one added water molecule (whole or as two hydroxyls) in amorphous In-Zn oxide (In:Zn = 5:1), mean over sites beside voids, Fermi level at the conduction band minimum, against water vapour by HISS (remark: a learned potential made the glass; not checked against measurements, and a related check on crystals missed; without dispersion) -> formation energy (charge 0, as two hydroxyls) -1.42 eV, formation energy (charge 0, as a whole molecule) -0.57 eV
aqueous cleavage of the Si-N bond of Si(NH2)3-N(SiH3)2 (a cluster model of silicon nitride) by H2O2 (keeping its O-O bond), 3 further explicit waters, etchant at 1 mol/L by ωB97M-V/C-PCM//B3LYP-D4 (remark: this method missed its lab check) -> reactant-complex free energy at 25 °C, referenced to the free reactants 17.9 kJ/mol, relative free energy of the product complex (PC) at 25 °C, with the sum of the isolated reactants set to zero -10.6 kJ/mol
Si(111) with a full monolayer of H, one bound to each top Si atom, F atom (in F2N; bonded to N; one of 2 alike) of reacted NF3 (split into F2N (on Si) and F (on Si)), adsorbate coverage of 0.87 per nm² by r2SCAN+rVV10 (remark: other products may be lower) -> length of the F–N bond 1.42 Å, height z (z = 0 at the top heavy atom of the adsorbate-free surface) 2.7 Å
bare Cu(111) slab, reaction HfCp(NMe2)3 → Hf(C5H5)(NMe2)2* + NMe2* (HfCp(NMe2)3 = (cyclopentadienyl)tris(dimethylamido)hafnium) at a full inhibitor layer of hexafluoroacetylacetone (enol) (bound by Hhfac → C5HO2F6* + ½ H2; 2.7 per nm²), less one molecule per cell,, 1.48 nm² supercell, gas pressure 10 Pa by transition-state theory on rev-vdW-DF2//r2SCAN+rVV10 (remark: not checked against measurements; an unconfirmed saddle; the inhibitors move aside, over an unknown barrier; with estimated vibrations) -> base-10 logarithm of the unimolecular rate constant from the adsorbed state in s⁻¹ at 250 °C -4.7
dissociative (e,2e) reaction of gas-phase CH3CHF2 leading to neutral CHF2CH2 and the H⁺ ion, parent molecule: 1,1-difluoroethane by PBE0-D3(BJ)//ωB97X-D3(BJ) -> thermochemical reaction threshold ΔE(0 K) 17.94 eV
alpha-cristobalite SiO2 (101) surface carrying 4.9 × 10¹⁴ single silanols/cm², band of the antisymmetric N-C stretch of CH3 bonded to N (mixed with the rock of CH3 bonded to N; the higher in wavenumber of 2 such; one mode per cell) at the reacting site after the step O-H* + HfCp(NMe2)3 → O-Hf(C5H5)(NMe2)2* + HNMe2, A_cell = 1.6 nm² by r2SCAN+rVV10 (remark: not checked against measurements; the product may have lower forms) -> infrared intensity I⊥ (per cell, field perpendicular to the surface plane) 14 km/mol
F-terminated m-HfO2(-111) (18.3 F nm⁻²), reaction Hf(acnac)2* + 2 F* → Hf vacancy + HfF2(acnac)2(g) (acnac = 4-iminopent-2-en-2-olate) at a top Hf atom (originally bonded to already come out onto the surface, 6.3 Å from its site, and has 6 F), 1.31 nm² supercell with the surface rebuilt by rev-vdW-DF2//r2SCAN+rVV10 (remark: not checked against measurements; the surface has many rebuilt forms, and lower ones may exist; the surface is metastable, as it has a lower form) -> desorption energy of the etching product 3.40 eV
the transition state of the gas-phase ligand exchange Rh(CH2CHCH2)3 + AlH(CH3)2 → RhH(CH2CHCH2)2 + Al(CH2CHCH2)(CH3)2, singlet path, step 2 of 2 by ωB97X-D3(BJ) -> absolute value of the imaginary frequency 113 cm⁻¹, Rh–Al bond length (additional bond between the reactants) 2.59 Å, Rh-Al Mayer bond order (extra bond between the reactants) 0.29, Σq_Hirshfeld (atoms of reactant 1) 0.15 e
antimony substituting for germanium in a free-standing black-phosphorus-like puckered GeSe monolayer by DFT-HSE06 (remark: such sites, shapes and spins missed their lab check) -> total magnetic moment (spin only) in charge state -1 0.0 μB, nearest-neighbor Sb–Se distance in charge state -1 2.62 Å, QB(Sb) at q = -1 0.53 e, total magnetic moment (spin only) in charge state -2 1 μB, nearest-neighbor Sb–Se distance in charge state -2 2.66 Å, QB(Sb) at q = -2 0.28 e
Ru in P63/mmc, in tension along [10-11], other stresses relaxed by DFT-r2SCAN -> tensile stress (true) at 10.6% extension 28.9 GPa, tensile stress (true) at 11.2% extension 26.2 GPa, tensile stress (true) at 12.5% extension -23.1 GPa
InGaZnO4 (amorphous, quench rate = 3 K/ps), O atom (neighbours Ga at 1.88 Å (which has 5 O), Zn at 1.97 Å (4 O), Zn at 2.12 Å (4 O), Zn at 2.13 Å (4 O)), defect-free quenched configuration #1, spectral broadening 1 eV, measured ZnO peak used as the energy calibration standard by r2SCAN with half a core hole (remark: not checked against measurements; a learned potential made the glass) -> maximum cross-section σ_max of the 1st of 3 O K-edge absorption peaks 1.36 Mb, cross section at the 2nd of 3 maxima in the O K-edge NEXAFS 1.07 Mb, absolute height of the 3rd of 3 oxygen K-edge absorption peaks 0.69 Mb
neutral O atom interacting with a neutral As atom in vacuum, b = 0 trajectory on the lowest electronic state found, as a function of relative translational energy by scalar-relativistic r2SCAN (remark: not checked against measurements) -> minimum approach distance at an energy of 1000 eV 0.4038 Å, minimum approach distance at an energy of 3000 eV 0.2594 Å